Calculated properties

Formula & Symmetry & System & Theory & Remark & Magnetization M [μB/atom] \\
\hline
Nb-Co compound NbCo$_8$ & I4/mmm & - & r2SCAN & - & 1.32 \\
FeOI & P2/c & - & HSE06 & - & 0.00 \\
Nb-Mn-Ga compound NbMn$_2$Ga & Fm$\bar{3}$m & ferromagnetic (001) planes stacked antiferromagnetically & HSE12 & - & 0.45 \\
Rh-Co compound RhCo$_6$ & C2/m & +1.5% biaxial (001) strain at constant perpendicular cell length & PBEsol & - & 1.52 \\
CrPTe$_3$ & C2/m & - & HSE06 & - & 0.58 \\
Cr-Ru-Rh-Hg compound Cr$_2$Ru$_3$Rh$_3$Hg$_4$ & Pmmm & - & PBEsol & doubtful & 0.24 \\
MnIn$_2$S$_2$Se$_2$ & C2 & spin spiral with a rotation angle of 120° & PBEsol & - & 0.00 \\
Co-In-Cu compound Co$_2$In$_2$Cu & R3m & lattice parameters set to Co$_2$Ag$_2$Cu values & vdW-DF2 & - & 0.37 \\
Ti-Co-Zn compound Ti$_6$CoZn & I4/mmm & - & HSE06 & - & 0.16 \\
Co-Cu compound Co$_3$Cu & Pmmn & - & MS-B86bl & - & 1.34 \\
CsCrSb$_2$S$_7$ & C2 & - & HISS & - & 0.27 \\
Fe-Ru compound Fe$_7$Ru & Fm$\bar{3}$m & - & PBEsol & - & 0.12 \\
CaMn2C2 & Fddd & spins ferromagnetic & v2-sregTM & - & 0.38 \\
V-Cu compound VCu$_8$ & I4/mmm & [001] axis strained uniaxially by +1.5% & r2SCAN & not the ground state & 0.31 \\
C$_{12}$H$_{36}$Cl$_{12}$O$_6$S$_6$Tc$_3$ & P$\bar{1}$ & - & BEEF-vdW & - & 0.12 \\
Sc-Mo-Co compound Sc$_3$MoCo$_4$ & P4/mmm & - & PBEsol & - & 0.36 \\
Fe3Ir2PdNi6 & Pmm2 & - & N12 & - & 1.03 \\
Co2Ni3 & I4/mmm & - & vdW-DF-cx & - & 1.02 \\
VMnCoPt & Pmmm & - & mBEEF & doubtful & 0.68 \\
Pt3Fe2Co & Pmm2 & - & PBEsol & - & 1.40 \\
Mn$_6$ZnGeN$_2$ & P4/mmm & - & HSE06 & - & 0.77 \\
Mn2HfWO8 & Cmmm & - & r2SCAN & - & 0.67 \\
niobium cobalt selenide (NbCoSe$_2$) & P$\bar{4}$m2 & biaxial ε$_∥$ = +1.2%, (001) plane & vdW-DF-cx & - & 0.09 \\
Mn-Au compound MnAu$_5$ & Pmmn & - & PBEsol & - & 0.71 \\